{"compound": "Sr2Zn2SiN4", "space_group": "Ccce", "method": "r²SCAN", "formation energy [eV per atom]": -0.8}
{"compound": "Co2Zn", "space_group": "P-3m1", "system": "(01-12) surface plane", "method": "r²SCAN+rVV10", "work function [eV]": 4.7}
{"compound": "Ti2Fe2C", "space_group": "Fd-3m", "system": "(111) surface plane", "method": "r²SCAN", "surface energy [J/m²]": 2.1}
{"compound": "MnFe2Ni9", "space_group": "P-3m1", "method": "r²SCAN", "bulk modulus [GPa]": 204}
{"compound": "Ba2Mg(NH2)6", "space_group": "R-3", "system": "(0001) surface plane", "method": "r²SCAN", "surface energy [J/m²]": 0.0}
{"compound": "bixbyite V2O3", "method": "r²SCAN", "remark": "the magnetic order is undecided", "magnetic moment [μB per atom]": 0.8}
{"compound": "CaSn(CO3)2", "space_group": "Pbca", "method": "r²SCAN", "density [g/cm³]": 3.62, "energy above competing phases [meV/atom]": 86, "cohesive energy [eV/atom]": 5.66}
{"compound": "Zn3AlAs3", "space_group": "P-4m2", "method": "r²SCAN+rVV10", "volume [Å³ per atom]": 21}
{"compound": "Cs3MgInSn3", "space_group": "Pmn21", "method": "HSE06", "calculated band gap [eV]": 0.8}
{"compound": "YMo2N3", "space_group": "P-3", "method": "r²SCAN", "formation energy [eV per atom]": -1.0}
{"compound": "HfGeF8", "space_group": "C2/c", "method": "r²SCAN+rVV10", "volume [Å³ per atom]": 12}
{"compound": "CaSc2Si2", "space_group": "Cmmm", "method": "r²SCAN", "magnetic moment [μB per atom]": 0.0}